DFT results

formula	space group	method	remark	theoretical E_onset − E_g [eV]	direct-transition absorption onset at α = 10 × 10⁴ cm⁻¹ [eV]	direct-transition absorption coefficient α(589 nm) [per μm]	photovoltaic efficiency limit of a 0.5 μm film from direct optical transitions [%]
Rb3Ho3PaS8	R-3m, #166	r²SCAN+rVV10 shifted to the HSE06 gap	4f levels left out	0.22	4.66	1.4	14.4
SrWF6	R-3, #148	r²SCAN+U shifted to the HSE06 gap	-	4.06	6.41	0.00	1.2